Ruddlesden–Popper SRO327 [Ccce] by r²SCAN -> elongation of the equilibrium shape 1.01, flatness of the equilibrium shape 1.442, share of the equilibrium shape on its main form of face 42 %, mean surface energy of the equilibrium shape 0.98 J/m², formation energy of a 5 nm particle -2.123 eV per atom, sphericity of the equilibrium shape 0.88
La₃BiO [Pm3̄m] by r2SCAN+rVV10 -> elongation of the equilibrium shape 1, flatness of the equilibrium shape 1, mean surface energy of the equilibrium shape 0.916 J/m², formation energy of a 5 nm particle -1.529 eV per atom, sphericity of the equilibrium shape 0.96
BaCa(CO₃)₂ (barium calcium carbonate) [P321] by r2SCAN+rVV10 -> elongation of the equilibrium shape 1, flatness of the equilibrium shape 1.19, share of the equilibrium shape on its main form of face 60 %, mean surface energy of the equilibrium shape 0.71 J/m², formation energy of a 5 nm particle -2.412 eV per atom, sphericity of the equilibrium shape 0.93
Ag₃Zr₂F₁₄ [P1̄] by r²SCAN -> elongation of the equilibrium shape 1.137, flatness of the equilibrium shape 1.22, share of the equilibrium shape on its main form of face 25 %, mean surface energy of the equilibrium shape 0.42 J/m², formation energy of a 5 nm particle -2.679 eV per atom, sphericity of the equilibrium shape 0.88